First-principles data

[PBEsol] CoRu (P3m1, trigonal), +0.8% uniaxial strain along [0001]: lattice parameter along the a axis = 2.612 Å, length of lattice vector c = 20.30 Å, mass per unit volume = 11.08 g/cm^3, nearest-neighbor distance averaged over all atoms = 2.500 Å, min. Co–1NN distance = 2.431 Å, first-shell Co bond distance (max.) = 2.612 Å
[PBEsol] ordered GaAs0.75Sb0.25 (Pmm2, orthorhombic): lattice parameter along the a axis = 4.083 Å, cell length b = 8.175 Å, length of lattice vector c = 5.770 Å, mass per unit volume = 5.392 g/cm^3, nearest-neighbor distance averaged over all atoms = 2.475 Å
[PBE] TiNb2N3 (C2/m), -2.4% biaxial strain in the (001) plane: lattice parameter along the a axis = 5.216 Å, cell length b = 9.020 Å, length of lattice vector c = 5.460 Å, mass per unit volume = 7.514 g/cm^3, nearest-neighbor distance averaged over all atoms = 2.127 Å, min. Ti–1NN distance = 2.087 Å
[PBE] NaBiS2 (R-3m): lattice parameter along the a axis = 4.068 Å, length of lattice vector c = 20.44 Å, mass per unit volume = 5.035 g/cm^3, nearest-neighbor distance averaged over all atoms = 2.877 Å, closest interatomic contact involving bismuth = 2.853 Å